Calculated properties

1. BrIO2V2 [Pmm2, No. 25]: r2SCAN+U+rVV10 atomic volume 19 Å³/atom
2. Br8NbRb2 [C2/m, No. 12]: r2SCAN+rVV10 atomic volume 39 Å³/atom
3. Br8InPb2Pu [P2/m, No. 10]: r2SCAN+rVV10 shifted to the HSE06 gap static index of refraction (electronic only) 2.03, high-frequency dielectric constant 4.10, index of refraction at 589 nm 2.11, long-wavelength refractive-index anisotropy 0.049, birefringence at 589 nm 0.056, lowest photon energy with direct absorption coefficient α_dir ≥ 1 μm⁻¹ 2.41 eV
4. C12H32N2O20P4Sn6 [P-1, No. 2]: r2SCAN + spin-orbit coupling valence-band spin-splitting energy 0.00 meV, spin-splitting parameter α of the valence band 0.00 eV Å, spin splitting Δ_CB 0.00 meV, spin-splitting coefficient α for conduction electrons 0.00 eV Å